First-principles data

MnGa2S4 [I-4], (100) surface, ending in half a plane of S over half a plane of S and MnGa2, from the bulk band edges
functional: r²SCAN
ionization energy: 7.04 eV

Au2 O3 (010) [Fdd2], terminated by O over Au, from the bulk band edges
functional: r²SCAN
ionization energy: 6.72 eV

MnZr(BO3)2 [R-3], (01-12) surface, ending in half a plane of O over half a plane of B2O2, half a plane of O and MnZr
functional: r²SCAN+U
tensile surface stress averaged over directions: 0.7 N/m

Cu2 Ge1 Se4 Sr1 [Ama2], strontium vacancy (V(Sr)), in the growth limit that most favours this defect
functional: r²SCAN with HSE06 band edges
remark: further charges may be stable
formation energy with Fermi level at valence band top (charge -1): 2.23 eV
formation energy with Fermi level at valence band top (charge -2): 2.47 eV

Mn3 Nb2 Ni1 (101̄1) [P6₃/mmc], terminated by half a layer of Nb over 2 Mn
functional: r²SCAN
work function: 4.18 eV

rutile TiO2 [P42/mnm], Ga on Ti's site next to a vacancy of O
functional: HSE
remark: sensitive to the host's soft mode
binding energy (positive if they attract) (Ga_Ti(0) + v_O(+2) → Ga_Ti–v_O(+2)): 0.33 eV
binding energy (positive if they attract) (Ga_Ti(-1) + v_O(+2) → Ga_Ti–v_O(+1)): 0.29 eV
binding energy (positive if they attract) (Ga_Ti(-1) + v_O(+1) → Ga_Ti–v_O(0)): 0.18 eV

Rb2Te3 [Pnma], F on Te's site, site 4c at 0.24 0.25 0.78, in the growth that favours it most
functional: r²SCAN+rVV10 with HSE06 band edges
formation energy with Fermi level at valence band top (charge +1): 0.97 eV
formation energy with Fermi level at valence band top (charge 0): 1.33 eV
formation energy with Fermi level at valence band top (charge -1): 1.99 eV

O12 Pb4 Ti1 Zr3 (010) [Pm], terminated by half a layer of O over PbTiO, from the bulk band edges
functional: HSE
ionization energy: 6.90 eV

4H-SiC, pair made of magnesium substituting for silicon and the carbon vacancy (Mg(Si)–V(C))
functional: r²SCAN
remark: at or just beyond a band edge in HSE06
transition level above valence band (+2/+1): -0.31 eV

TlHCO₂ [Pnna], lead substituting for thallium (Pb(Tl))
functional: HSE
transition level above valence band (+1/0): 3.56 eV
transition level below conduction band (+1/0): 0.85 eV
transition level above valence band (0/-1): 3.66 eV
transition level below conduction band (0/-1): 0.75 eV

Bi2 In2 Te5 (101̄1) [P3̄m1], terminated by Te over Te, Bi, In and Te
functional: r²SCAN+rVV10
surface energy: 0.51 J/m2

BeGeAs2 [I-42d], C on As's site, in the growth that favours it most
functional: r²SCAN with HSE06 band edges
formation energy with Fermi level at valence band top (charge 0): 2.51 eV
formation energy with Fermi level at valence band top (charge -1): 2.55 eV